First-principles data

| Formula | Symmetry | Functional | Plasma frequency [eV] | Rms Fermi velocity [×10⁵ m/s] | Resistivity times mean free path [×10⁻¹⁶ Ω m²] | Lowest plasma frequency [eV] | Highest plasma frequency [eV] | Resistivity times mean free path along best axis [×10⁻¹⁶ Ω m²] |
|---|---|---|---|---|---|---|---|---|
| Sn4Rh2Y | Pnma, #62 | r²SCAN | 2.93 | 4.99 | 31.2 | 1.24 | 4.22 | 16.2 |
| Y3S4 | C2/m, #12 | r²SCAN | 3.14 | 6.02 | 30.8 | 2.62 | 3.90 | 20.5 |
| Ba6NiAgAu2 | R3 | r²SCAN | 1.80 | 2.84 | 46.3 | 1.65 | 2.08 | 38.9 |
| Zr5GaS8 | C2/m, #12 | r²SCAN | 1.84 | 2.18 | 34.5 | 1.15 | 2.59 | 18.5 |